Computed values

Co₃(AsO₄)₂ [P2₁/c, no. 14] (temperature: 1200) was studied in PET-OMat corrected by r²SCAN+U, by classical dynamics, where its mean α_L (300–1200 K) from MD with a DFT-corrected interatomic potential equals 13.7 ppm/°C.

GdScO₃ [Pnma, no. 62] was studied in PET-OMat corrected by r²SCAN, by classical dynamics, where its mean α_L (300–1200 K) from MD with a DFT-corrected interatomic potential equals 10.5 ppm/°C.